crystal; symmetry; case; method; remark; result
NbWS4; -; 2D sheet; r2SCAN meta-GGA; -; D(E) averaged from about 0.4 eV below to about 0.4 eV above E_F 0.407 states/eV per atom
ordered In0.5Ga0.5P; P3m1, #156; Cd_In defect (site 1 of 2), 25% Cd substitution; DFT (PBEsol); -; "a-axis lattice constant 7.937 Å; c lattice constant 6.598 Å; average distance from the dopant site to its 4 nearest neighbors 2.503 Å; relative change in volume per atom -0.720 %"
BaCa2F6(10-10) surface; P-3m1, #164; 7.0 Å thin film; HSE06@PBE; -; electron affinity χ 1.17 eV
BiSb3Se3Te3; Cm, #8; 2D sheet, 1-layer slab; PBE+D3(BJ); -; theoretical electronic band gap 0.88 eV
InGaAlAs3; P3m1, #156; -; DFT (PBE); -; formation energy -0.34 eV per atom
RhRu2(10-11) surface; P-3m1, #164; 11.0 Å thin film; PW91; -; D(E) averaged from about 0.2 eV below to about 0.2 eV above E_F 1.327 states/eV per atom
ordered AlP0.5As0.5; P3m1, #156; In_Al defect (next to 3 As and 1 P), site fraction 1/18; PET-OMat-S (machine-learned potential); -; substitution energy 0.80 eV
SnGeSSe; P21/m; sheet, 1 layer; rev-vdW-DF2; -; energy of cleavage 0.45 J/m2
Mn3AlC; Pm-3m, #221; -; optB88-vdW; -; theoretical electronic band gap 0.00 eV
1T-NiTe2; P-3m1, #164; V_Te^{0} defect, periodic cell with 27 atoms; PBE+D3(BJ); -; "average nearest-neighbor outward relaxation at the defect site 0.166 Å; maximum host-atom displacement 0.170 Å"
ordered CaZnS1.5Se0.5(11-20) surface; P3m1, #156; 6.3 Å thin film; DFT (PBE); -; "mean nearest-neighbor separation 2.457 Å; geometric slab thickness excluding atomic radii 4.600 Å; shortest interatomic contact 2.267 Å"
HfNbC2; P-6m2; (11-20) surface, 9.6 Å film; r2SCAN meta-GGA; -; surface energy 3.52 J/m2
rutile (TiO2); -; (101) surface, 5.0 Å thin film; DFT (PBE); -; "mean nearest-neighbor separation 1.803 Å; geometric slab thickness excluding atomic radii 3.986 Å; shortest interatomic contact 1.794 Å"
ZrTiO4; Pmn21; -; optB88-vdW; doubtful; electron effective mass 1.82 m_e
CdCaAsCl(11-20) surface; P-6m2, #187; 9.3 Å thin film; PET-MAD-S 1.6 (machine-learned potential); -; surface energy 0.25 J/m2
Cs2Se3; Cmc21, #36; -; rSCAN; -; theoretical electronic band gap 0.95 eV